DFT results

Task: estimate the r2SCAN+rVV10 result for the reaction Hf(CH3CN)* + 4 F* → Hf vacancy + HfF4(CH3CN)(g) at a top Hf atom (originally bonded to 6 F) on (100) surface of HfF$_4$ (surface unit cell of 1.52 nm²) (remark: not checked against measurements).
Answer: energy required for desorption of the etch product 4.51 eV

Task: estimate the rev-vdW-DF2//r2SCAN+rVV10 result for the reaction Al(OCH3)3* → Al vacancy + Al(OCH3)3(g) at a top Al atom (originally bonded to 3 O and 3 F) on fluorinated α-Al2O3(0001), with 15.3 F per nm² (1.37 nm² cell) (remark: not checked against measurements; a state may be metastable).
Answer: energy required for desorption of the etch product 4.62 eV

Q: What does rev-vdW-DF2//r2SCAN+rVV10 give for the reaction Al(hfac)* + 2 F* → Al vacancy + AlF2(hfac)(g) at a top Al atom (originally bonded to 5 F) on amorphous AlF$_3$ (surface unit cell of 1.39 nm²) (remark: not checked against measurements; one site of one small amorphous model)?
A: The energy required for desorption of the etch product is 3.15 eV.

Q: What does rev-vdW-DF2//r2SCAN+rVV10 give for the reaction Hf(Me2amd)3* + F* → Hf vacancy + HfF(Me2amd)3(g) (Me2amd = N,N'-dimethylacetamidinate) at a top Hf atom (originally bonded to already come out onto the surface, 6.3 Å from its site, and has 6 F) on m-HfO$_2$(-111) fluorinated to 18.3 F per nm² (reconstructed surface, 1.31 nm² cell) (remark: not checked against measurements; the surface has many rebuilt forms, and lower ones may exist; the surface is metastable, as it has a lower form)?
A: The energy required for desorption of the etch product is 3.42 eV.